DFT results

Within DFT (r2SCAN), a free-standing 1.02 nm thick (100) film of Al3Sc (Pm-3m) (5 atomic layers, both faces Al-terminated, with 6 H atoms/nm² adsorbed in an ordered layer on the top face, 300 K, current along [011]) (remark: not checked against measurements) is found to have a ballistic electrical conductance per unit transverse length of 7.57 G₀/nm, a G_ballistic/A of 0.574 ×10¹⁵ S/m², a conductance per unit cross section relative to bulk in the ballistic limit of 1.00, a bulk-normalized conductivity (CRTA, same τ as bulk) of 0.811 and a G_bal/G_bal,clean along the same crystal direction of 1.09.
Within DFT (r2SCAN), a substrate-free layer, 3.96 nm thick, parallel to the (110) plane of copper dialuminide (I4/mcm) (37 atomic layers, symmetric Al termination, as-cut d_12 = 1.35 Å to the subsurface Al layer, T = 300 K, I ∥ [001]) (remark: not checked against measurements) is found to have a ballistic conductance per unit width at E − E_F = -0.2 eV of 39.8 G₀/nm, a ballistic conductance per unit width at E − E_F = -0.1 eV of 41.8 G₀/nm, a ballistic conductance per unit width at E − E_F = +0.1 eV of 43.3 G₀/nm and a ballistic conductance per unit width at E − E_F = +0.2 eV of 44.2 G₀/nm.
A substrate-free layer, 1.82 nm thick, parallel to the (100) plane of elemental tantalum (Im-3m) ([011] transport, 11 ML slab, 300 K) was studied in PBEsol on rescaled r2SCAN geometries (remark: not checked against measurements), where its ballistic electrical conductance per unit transverse length equals 27.1 G₀/nm, its G_ballistic/A equals 1.16 ×10¹⁵ S/m², its conductance per unit cross section relative to bulk in the ballistic limit equals 0.649 and its bulk-normalized conductivity (CRTA, same τ as bulk) equals 0.541.
A substrate-free layer, 1.11 nm thick, parallel to the (111) plane of iridium (Fm-3m) (5 atomic layers thick, top surface covered by an ordered hydrogen overlayer at 7.8 atoms nm⁻², T = 300 K, current ∥ [10-1]) was studied in PBEsol + non-self-consistent spin-orbit coupling on rescaled r2SCAN geometries (remark: not checked against measurements), where its ballistic electrical conductance per unit transverse length equals 19.9 G₀/nm, its G_ballistic/A equals 1.39 ×10¹⁵ S/m², its conductance per unit cross section relative to bulk in the ballistic limit equals 0.716, its bulk-normalized conductivity (CRTA, same τ as bulk) equals 0.477 and its G_bal/G_bal,clean along the same crystal direction equals 0.784.
A substrate-free layer, 0.56 nm thick, parallel to the (111) plane of PtAl (P213) (thickness: 8 atomic layers, surfaces: nonequivalent, top termination: Pt, cut 0.87 Å above the next Al layer, temperature: 300 K, current direction: [10-1]) was studied in RPBE on rescaled r2SCAN geometries (remark: not checked against measurements), where its ballistic conductance per unit width at E − E_F = -0.2 eV equals 3.43 G₀/nm, its ballistic conductance per unit width at E − E_F = -0.1 eV equals 3.74 G₀/nm, its ballistic conductance per unit width at E − E_F = +0.1 eV equals 2.43 G₀/nm and its ballistic conductance per unit width at E − E_F = +0.2 eV equals 2.58 G₀/nm.
Within PBEsol on rescaled r2SCAN geometries, a substrate-free layer, 2.95 nm thick, parallel to the (110) plane of ruthenium monoaluminide (Pm-3m) (14 atomic layers thick, top surface covered by an ordered fluorine overlayer at 7.9 atoms nm⁻², T = 300 K, current ∥ [1-10]) (remark: not checked against measurements; functionals differ widely on its moments) is found to have a ballistic conductance per unit width at E − E_F = -0.2 eV of 36.9 G₀/nm, a ballistic conductance per unit width at E − E_F = -0.1 eV of 34.0 G₀/nm, a ballistic conductance per unit width at E − E_F = +0.1 eV of 29.6 G₀/nm and a ballistic conductance per unit width at E − E_F = +0.2 eV of 26.4 G₀/nm.
Within DFT (r2SCAN), a substrate-free layer, 1.17 nm thick, parallel to the (001) plane of moly disilicide (I4/mmm) (atomic layers: 9, termination: Si on Mo (both surfaces), as-cut outer layer spacing: 1.29 Å, adsorbate: O (ordered, top surface), coverage: 9.7 atoms/nm², temperature: 300 K, current direction: [110]) (remark: not checked against measurements; partly reconstructed from the ideal cut) is found to have a ballistic conductance per unit width at E − E_F = -0.2 eV of 4.66 G₀/nm, a ballistic conductance per unit width at E − E_F = -0.1 eV of 3.34 G₀/nm, a ballistic conductance per unit width at E − E_F = +0.1 eV of 4.19 G₀/nm and a ballistic conductance per unit width at E − E_F = +0.2 eV of 5.07 G₀/nm.
A substrate-free layer, 1.26 nm thick, parallel to the (10-10) plane of tungsten monocarbide (P-6m2) (10-atomic-layer slab, asymmetrically terminated, topmost layer C, 300 K, J ∥ [0001]) was studied in RPBE on rescaled r2SCAN geometries (remark: not checked against measurements; functionals differ widely on its moments), where its ballistic conductance per unit width at E − E_F = -0.2 eV equals 10.2 G₀/nm, its ballistic conductance per unit width at E − E_F = -0.1 eV equals 10.5 G₀/nm, its ballistic conductance per unit width at E − E_F = +0.1 eV equals 10.9 G₀/nm and its ballistic conductance per unit width at E − E_F = +0.2 eV equals 10.2 G₀/nm.
A substrate-free layer, 1.41 nm thick, parallel to the (10-10) plane of elemental ruthenium (P63/mmc) (thickness 12 atomic layers, two Ru-terminated surfaces, each cut 0.78 Å above the underlying layer, T = 300 K, I ∥ [0001]) was studied in DFT (r2SCAN) (remark: not checked against measurements; magnetic here, unlike the bulk, perhaps spuriously; functionals differ widely on its moments), where its ballistic conductance per unit width at E − E_F = -0.2 eV equals 20.7 G₀/nm, its ballistic conductance per unit width at E − E_F = -0.1 eV equals 20.0 G₀/nm, its ballistic conductance per unit width at E − E_F = +0.1 eV equals 19.3 G₀/nm and its ballistic conductance per unit width at E − E_F = +0.2 eV equals 19.9 G₀/nm.
Within PBEsol on rescaled r2SCAN geometries, a substrate-free layer, 1.12 nm thick, parallel to the (110) plane of molybdenum (Im-3m) ([001] transport, 5 ML slab, 300 K) (remark: not checked against measurements) is found to have a ballistic conductance per unit width at E − E_F = -0.2 eV of 20.1 G₀/nm, a ballistic conductance per unit width at E − E_F = -0.1 eV of 19.9 G₀/nm, a ballistic conductance per unit width at E − E_F = +0.1 eV of 23.1 G₀/nm and a ballistic conductance per unit width at E − E_F = +0.2 eV of 25.7 G₀/nm.
A substrate-free layer, 1.43 nm thick, parallel to the (111) plane of gold (Fm-3m) ([1-21] transport, 6 ML slab, 300 K) was studied in PBEsol + non-self-consistent spin-orbit coupling on rescaled r2SCAN geometries (remark: not checked against measurements), where its ballistic conductance per unit width at E − E_F = -0.2 eV equals 15.3 G₀/nm, its ballistic conductance per unit width at E − E_F = -0.1 eV equals 15.6 G₀/nm, its ballistic conductance per unit width at E − E_F = +0.1 eV equals 15.9 G₀/nm and its ballistic conductance per unit width at E − E_F = +0.2 eV equals 16.4 G₀/nm.
A substrate-free layer, 1.84 nm thick, parallel to the (100) plane of cobalt monoaluminide (Pm-3m) (13-atomic-layer slab, Al termination on both surfaces, 300 K, current ∥ [011]) was studied in RPBE on rescaled PBEsol geometries (remark: not checked against measurements), where its ballistic conductance per unit width at E − E_F = -0.2 eV equals 11.7 G₀/nm, its ballistic conductance per unit width at E − E_F = -0.1 eV equals 11.4 G₀/nm, its ballistic conductance per unit width at E − E_F = +0.1 eV equals 14.1 G₀/nm and its ballistic conductance per unit width at E − E_F = +0.2 eV equals 18.3 G₀/nm.
A free-standing 0.21 nm thick (111) film of Cu (Fm-3m) (1 atomic layer, 300 K, current along [10-1]) was studied in DFT (r2SCAN) (remark: not checked against measurements), where its ballistic electrical conductance per unit transverse length equals 3.58 G₀/nm, its G_ballistic/A equals 1.34 ×10¹⁵ S/m², its conductance per unit cross section relative to bulk in the ballistic limit equals 1.14 and its bulk-normalized conductivity (CRTA, same τ as bulk) equals 1.28.
A substrate-free layer, 1.12 nm thick, parallel to the (110) plane of wolfram (Im-3m) ([1-1-1] transport, 5 ML slab, 300 K) was studied in RPBE on rescaled r2SCAN geometries (remark: not checked against measurements), where its ballistic electrical conductance per unit transverse length equals 16.8 G₀/nm, its G_ballistic/A equals 1.15 ×10¹⁵ S/m², its conductance per unit cross section relative to bulk in the ballistic limit equals 1.34 and its bulk-normalized conductivity (CRTA, same τ as bulk) equals 1.02.
Within RPBE on rescaled r2SCAN geometries, a substrate-free layer, 1.77 nm thick, parallel to the (001) plane of niobium monoarsenide (I41md) (12 atomic layers thick, inequivalent surfaces, Nb-terminated top covered by an ordered nitrogen overlayer at 8.3 atoms nm⁻², T = 300 K, current ∥ the less conductive in-plane ⟨100⟩ axis) (remark: not checked against measurements) is found to have a ballistic electrical conductance per unit transverse length of 6.32 G₀/nm, a G_ballistic/A of 0.275 ×10¹⁵ S/m², a conductance per unit cross section relative to bulk in the ballistic limit of 5.14, a bulk-normalized conductivity (CRTA, same τ as bulk) of 4.10 and a G_bal/G_bal,clean along the same crystal direction of 1.02.
Within RPBE on rescaled r2SCAN geometries, a substrate-free layer, 0.68 nm thick, parallel to the (110) plane of tungsten silicide (I4/mmm) (3 atomic layers thick, top surface covered by an ordered hydrogen overlayer at 5.6 atoms nm⁻², T = 300 K, current ∥ [1-10]) (remark: not checked against measurements) is found to have a ballistic conductance per unit width at E − E_F = -0.2 eV of 5.75 G₀/nm, a ballistic conductance per unit width at E − E_F = -0.1 eV of 5.23 G₀/nm, a ballistic conductance per unit width at E − E_F = +0.1 eV of 3.47 G₀/nm and a ballistic conductance per unit width at E − E_F = +0.2 eV of 3.69 G₀/nm.
Within DFT (r2SCAN), a substrate-free layer, 0.64 nm thick, parallel to the (100) plane of titanium(III) nitride (Fm-3m) ([001] transport, 3 ML slab, 300 K) (remark: not checked against measurements) is found to have a ballistic electrical conductance per unit transverse length of 8.78 G₀/nm, a G_ballistic/A of 1.07 ×10¹⁵ S/m², a conductance per unit cross section relative to bulk in the ballistic limit of 0.951 and a bulk-normalized conductivity (CRTA, same τ as bulk) of 0.917.
A substrate-free layer, 0.69 nm thick, parallel to the (111) plane of aluminium (Fm-3m) (3 atomic layers thick, top surface covered by an ordered fluorine overlayer at 7.3 atoms nm⁻², T = 300 K, current ∥ [10-1]) was studied in DFT (r2SCAN) (remark: not checked against measurements; partly reconstructed from the ideal cut), where its ballistic electrical conductance per unit transverse length equals 13.4 G₀/nm, its G_ballistic/A equals 1.51 ×10¹⁵ S/m², its conductance per unit cross section relative to bulk in the ballistic limit equals 1.10, its bulk-normalized conductivity (CRTA, same τ as bulk) equals 0.947 and its G_bal/G_bal,clean along the same crystal direction equals 1.26.
Within PBEsol + non-self-consistent spin-orbit coupling on rescaled r2SCAN geometries, a substrate-free layer, 1.05 nm thick, parallel to the (110) plane of rhodium aluminide (Pm-3m) ([001] transport, 5 ML slab, 300 K) (remark: not checked against measurements) is found to have a ballistic conductance per unit width at E − E_F = -0.2 eV of 9.44 G₀/nm, a ballistic conductance per unit width at E − E_F = -0.1 eV of 9.16 G₀/nm, a ballistic conductance per unit width at E − E_F = +0.1 eV of 9.16 G₀/nm and a ballistic conductance per unit width at E − E_F = +0.2 eV of 9.14 G₀/nm.
Within DFT (r2SCAN), a substrate-free layer, 0.51 nm thick, parallel to the (100) plane of nickel monosilicide (Pnma) ([001] transport at 300 K, 8 atomic layers, two Si-terminated surfaces with an as-cut outer Si–Ni interlayer distance of 0.87 Å) (remark: not checked against measurements) is found to have a ballistic electrical conductance per unit transverse length of 5.06 G₀/nm, a G_ballistic/A of 0.766 ×10¹⁵ S/m², a conductance per unit cross section relative to bulk in the ballistic limit of 1.53 and a bulk-normalized conductivity (CRTA, same τ as bulk) of 0.963.
Within PBEsol on rescaled r2SCAN geometries, a substrate-free layer, 0.9 nm thick, parallel to the (010) plane of titanium disilicide (Cmcm) ([001] transport at 300 K, 6 atomic layers, two Si-terminated surfaces with an as-cut outer Si–Ti interlayer distance of 1.99 Å) (remark: not checked against measurements) is found to have a ballistic electrical conductance per unit transverse length of 9.15 G₀/nm, a G_ballistic/A of 0.791 ×10¹⁵ S/m², a conductance per unit cross section relative to bulk in the ballistic limit of 2.06 and a bulk-normalized conductivity (CRTA, same τ as bulk) of 1.68.
A free-standing 0.44 nm thick (11-20) film of TaN (P-6m2) (3 atomic layers, 300 K, current along [0001]) was studied in DFT (r2SCAN) (remark: not checked against measurements; magnetic here, unlike the bulk, perhaps spuriously), where its ballistic electrical conductance per unit transverse length equals 4.67 G₀/nm, its G_ballistic/A equals 0.822 ×10¹⁵ S/m², its conductance per unit cross section relative to bulk in the ballistic limit equals 34.8, its bulk-normalized conductivity (CRTA, same τ as bulk) equals 51.2 and its G↑/(G↑ + G↓) in the ballistic limit (↑ = majority spin) equals 51 %.
A substrate-free layer, 0.5 nm thick, parallel to the (100) plane of tantalum monophosphide (I41md) ([001] transport, 3 ML slab, 300 K) was studied in RPBE on rescaled r2SCAN geometries (remark: not checked against measurements), where its ballistic electrical conductance per unit transverse length equals 1.58 G₀/nm, its G_ballistic/A equals 0.244 ×10¹⁵ S/m², its conductance per unit cross section relative to bulk in the ballistic limit equals 10.2, its bulk-normalized conductivity (CRTA, same τ as bulk) equals 5.56 and its G↑/(G↑ + G↓) in the ballistic limit (↑ = majority spin) equals 60 %.
A substrate-free layer, 1.9 nm thick, parallel to the (111) plane of metallic silver (Fm-3m) ([1-21] transport, 8 ML slab, 300 K) was studied in RPBE on rescaled r2SCAN geometries (remark: not checked against measurements), where its ballistic electrical conductance per unit transverse length equals 20.4 G₀/nm, its G_ballistic/A equals 0.815 ×10¹⁵ S/m², its conductance per unit cross section relative to bulk in the ballistic limit equals 0.982 and its bulk-normalized conductivity (CRTA, same τ as bulk) equals 0.961.
Within PBEsol on rescaled r2SCAN geometries, a substrate-free layer, 0.76 nm thick, parallel to the (100) plane of elemental rhodium (Fm-3m) (4 atomic layers thick, top surface covered by an ordered hydrogen overlayer at 6.9 atoms nm⁻², T = 300 K, current ∥ [001]) (remark: not checked against measurements; functionals differ widely on its moments) is found to have a ballistic conductance per unit width at E − E_F = -0.2 eV of 18.7 G₀/nm, a ballistic conductance per unit width at E − E_F = -0.1 eV of 20.3 G₀/nm, a ballistic conductance per unit width at E − E_F = +0.1 eV of 15.6 G₀/nm and a ballistic conductance per unit width at E − E_F = +0.2 eV of 13.2 G₀/nm.
Within PBEsol on rescaled r2SCAN geometries, a substrate-free layer, 1.08 nm thick, parallel to the (010) plane of platinum monosilicide (Pnma) ([001] transport, 6 ML slab, 300 K) (remark: not checked against measurements) is found to have a ballistic electrical conductance per unit transverse length of 4.92 G₀/nm, a G_ballistic/A of 0.353 ×10¹⁵ S/m², a conductance per unit cross section relative to bulk in the ballistic limit of 0.888 and a bulk-normalized conductivity (CRTA, same τ as bulk) of 0.519.
A substrate-free layer, 0.37 nm thick, parallel to the (10-10) plane of niobium disilicide (P6222) (5 atomic layers, symmetric Si termination, as-cut d_12 = 0.66 Å to the subsurface Si layer, T = 300 K, I ∥ [1-210]) was studied in RPBE on rescaled r2SCAN geometries (remark: not checked against measurements; very sensitive to the Fermi level), where its ballistic conductance per unit width at E − E_F = -0.2 eV equals 2.91 G₀/nm, its ballistic conductance per unit width at E − E_F = -0.1 eV equals 2.56 G₀/nm, its ballistic conductance per unit width at E − E_F = +0.1 eV equals 3.38 G₀/nm and its ballistic conductance per unit width at E − E_F = +0.2 eV equals 3.19 G₀/nm.
A substrate-free layer, 1.21 nm thick, parallel to the (110) plane of nickel monoaluminide (Pm-3m) (6 atomic layers thick, top surface covered by an ordered fluorine overlayer at 8.6 atoms nm⁻², T = 300 K, current ∥ [001]) was studied in DFT (r2SCAN) (remark: not checked against measurements), where its ballistic conductance per unit width at E − E_F = -0.2 eV equals 11.8 G₀/nm, its ballistic conductance per unit width at E − E_F = -0.1 eV equals 12.9 G₀/nm, its ballistic conductance per unit width at E − E_F = +0.1 eV equals 14.3 G₀/nm and its ballistic conductance per unit width at E − E_F = +0.2 eV equals 14.5 G₀/nm.
Within PBEsol on rescaled r2SCAN geometries, a substrate-free layer, 0.44 nm thick, parallel to the (100) plane of cobalt disilicide (Fm-3m) (3-atomic-layer slab, Si termination on both surfaces, 300 K, current ∥ [011]) (remark: not checked against measurements) is found to have a ballistic electrical conductance per unit transverse length of 7.73 G₀/nm, a G_ballistic/A of 1.35 ×10¹⁵ S/m², a conductance per unit cross section relative to bulk in the ballistic limit of 1.68 and a bulk-normalized conductivity (CRTA, same τ as bulk) of 1.74.
A substrate-free layer, 1.86 nm thick, parallel to the (111) plane of nickel disilicide (Fm-3m) ([10-1] transport at 300 K, 18 atomic layers, two Si-terminated surfaces with an as-cut outer Si–Ni interlayer distance of 0.78 Å) was studied in PBEsol on rescaled r2SCAN geometries (remark: not checked against measurements), where its ballistic conductance per unit width at E − E_F = -0.2 eV equals 10.4 G₀/nm, its ballistic conductance per unit width at E − E_F = -0.1 eV equals 11.9 G₀/nm, its ballistic conductance per unit width at E − E_F = +0.1 eV equals 12.9 G₀/nm and its ballistic conductance per unit width at E − E_F = +0.2 eV equals 13.3 G₀/nm.
A substrate-free layer, 0.49 nm thick, parallel to the (110) plane of zirconium(III) nitride (Fm-3m) ([001] transport, 3 ML slab, 300 K) was studied in DFT (r2SCAN) (remark: not checked against measurements; magnetic here, unlike the bulk, perhaps spuriously), where its ballistic electrical conductance per unit transverse length equals 2.96 G₀/nm, its G_ballistic/A equals 0.472 ×10¹⁵ S/m², its conductance per unit cross section relative to bulk in the ballistic limit equals 0.449, its bulk-normalized conductivity (CRTA, same τ as bulk) equals 0.212 and its G↑/(G↑ + G↓) in the ballistic limit (↑ = majority spin) equals 38 %.
Within PBEsol + non-self-consistent spin-orbit coupling on rescaled r2SCAN geometries, a substrate-free layer, 0.43 nm thick, parallel to the (0001) plane of osmium (P63/mmc) ([11-20] transport, 2 ML slab, 300 K) (remark: not checked against measurements) is found to have a ballistic electrical conductance per unit transverse length of 8.60 G₀/nm, a G_ballistic/A of 1.55 ×10¹⁵ S/m², a conductance per unit cross section relative to bulk in the ballistic limit of 1.37 and a bulk-normalized conductivity (CRTA, same τ as bulk) of 1.07.